{"compound": "oxygen interstitial near the heterointerface of an amorphous ZrO2 film on amorphous Al2O3", "system": "0.2 Å into the amorphous Al2O3 from interface 2, bonded to 1 Al + 1 O + 2 Zr at charge 0, bonded to 2 Al + 1 Zr at charge -2, Fermi level at the VBM of amorphous ZrO2, against O2 molecules", "method": "r2SCAN", "remark": "one site in one model; the defect moves or rebonds away from this site; not converged with the cell's size; its depth differs with its charge; not checked against measurements", "formation energy (charge -2) [eV]": 3.10}
{"compound": "Rh(CO)2 adsorbed on Al/Rh-terminated RhAl(110) precovered with 11.9 Al per nm²", "system": "1.01 nm² cell", "method": "RPBE//rev-vdW-DF2", "remark": "the same calculation in rev-vdW-DF2 missed its lab check on clean surfaces", "formation energy (against Rh(s), CH4(g), H2O(g) and H2(g)) [eV]": 2.27, "change in adsorption energy from the clean surface (positive if weaker) [eV]": -0.56}
{"compound": "Cl_i in a-In-Ga-O (In:Ga = 1:5)", "system": "at a site where it rests at charge -1 as a chloride ion, with Cl bonded to Ga at 2.51 Å, Fermi level at the conduction band minimum, against ½Cl2", "method": "HSE06", "remark": "a learned potential made the glass; not checked against measurements; one site in one model", "formation energy (charge -1) [eV]": -1.59}
{"compound": "CH2C(O)CHCCCH adsorbed on Rh(100)", "method": "r2SCAN+rVV10//rev-vdW-DF2", "remark": "the same calculation in rev-vdW-DF2 missed its lab check", "formation energy (against CH4(g), H2O(g) and H2(g)) [eV]": 6.33}